Computed values

ZnCd2Hg3S3Te3 (Cm), -1% biaxial strain in the (001) plane by r2SCAN → V/N 29.0 Å^3/atom
cubic HfO6Sr2Zr (Fm-3m), pressurized to 3 GPa by LDA (remark: doubtful) → directionally averaged hole effective mass (harmonic mean) 1.184 mₑ